When Zn3BeTe4 in P-43m is calculated with strained cells' levels (r2SCAN, without spin-orbit coupling), the electrons' deformation potential is 3.7 eV.